First-principles data

Compound & System & Method & Remark & Increase in IIR per cell, reported as one line of the same peak amplitude [km/mol] \\
\hline
hydroxylated α-cristobalite SiO2(101) (single silanols, 4.9 OH/nm²) & gain peak (mostly the O-H stretch of hydrogen-bonded OH bonded to Si; the lower in wavenumber of 2 such) in the infrared difference spectrum (after less before, reacting groups only, field normal to the surface, 20 cm-1 line width) of the step Hf-O-H* + GaMe3 → Hf-O-GaMe2* + CH4 (earlier: HfCl4 binds at O-H and loses Cl as HCl, then H2O replaces the grafted group's Cl with OH, releasing HCl (three times)), 1.6 nm² supercell & r²SCAN+rVV10 & not checked against measurements; the product may have lower forms & 410 \\